Simulation summary

am-InGaZnO4, O atom (bonded to 2 In, 1 Ga and 1 Zn; to 1 In and 2 Ga without the defect; 2.39 Å from the defect) at an O vacancy holding one H (charge -1; as H on metal; the missing O was bonded to 1 In and 2 Ga; nearest metals Ga at 1.5 Å, Zn at 1.6 Å, Zn at 2.3 Å, Ga at 2.5 Å and Ga at 3.0 Å)
functional: DFT (r2SCAN)
remark: such values missed their lab check; a learned potential made the glass; metals trap two of the electrons, and in HSE06 such forms are almost never as stable as charge +1
quadrupole coupling C_Q of ¹⁷O: -3.59 MHz
field-gradient asymmetry η: 0.13

short-circuited Ag(001)/BaTiO3(001)/Ag(001) capacitor with a tetragonal P4mm film, 16 cation planes thick, ending in TiO2 below and BaO above, fcc Ag strained to fit the film, abrupt single-domain model, polarized toward the top interface, reached by spontaneous reversal from the opposite polarity
functional: PBEsol with a finer k-mesh on r2SCAN+rVV10 geometries
remark: the same calculation in HSE06 missed its lab check; carriers spilled into the film in r2SCAN+rVV10, so barriers and fields reflect a pinned band edge, not the interface
electron barrier (interface that the polarization points away from): -0.05 eV
electron barrier (interface that the polarization points toward): -0.02 eV
hole barrier (interface that the polarization points away from): 1.87 eV
hole barrier (interface that the polarization points toward): 1.84 eV

gaseous GaMe2(O2CH), name: (formato)dimethylgallium
functional: ωB97X-D3(BJ)
Hirshfeld charge on the Ga atom: 0.54 e
Hirshfeld charge on each methyl ligand: -0.14 e
Hirshfeld charge on the formato ligand: -0.26 e

gaseous OsF5, name: osmium pentafluoride
functional: PBE0-D3(BJ)//ωB97X-D3(BJ)
remark: not checked against measurements
vertical ionization energy: 11.77 eV
adiabatic ionization energy: 11.09 eV
vertical electron affinity: 3.39 eV
adiabatic electron affinity: 3.95 eV
anion vertical detachment energy: 4.81 eV